GFN1-xTB (tight binding) gives Sn5Si3 (R3m) a volume of 29.0 Å³/atom.
GGA-PBEsol predicts that NbTaNa2O6 (Pm) has a volume of 12.3 Å³/atom.
GFN1-xTB (tight binding) predicts that C (Fd-3m) (biaxial ε∥ = +2%, (110) plane) has a lowest optical phonon at the zone centre (negative if imaginary) of 1251 cm⁻¹.
PBE+D3(BJ) gives Ti2CO2 (I-4m2) (-2.4% biaxial strain in the (110) plane) a lattice constant a of 3.268 Å, a lattice constant c of 11.43 Å, a density of 3.807 g/cm³, a mean distance to the nearest neighbour of 1.877 Å, a shortest distance from Ti to its first shell of neighbours of 1.838 Å and a longest distance from Ti to its first shell of neighbours of 2.035 Å.